Computed values

ferroelectric lithium metaniobate (space group R3c, #161), interstitial Ag atom by r2SCAN (remark: the guest may have taken a host atom's site) => net atomic charge of Ag from Bader analysis, defect charge state +5 1.58 e, net atomic charge of Ag from Bader analysis, defect charge state +4 1.41 e, net atomic charge of Ag from Bader analysis, defect charge state +2 1.03 e, net atomic charge of Ag from Bader analysis, defect charge state +1 0.69 e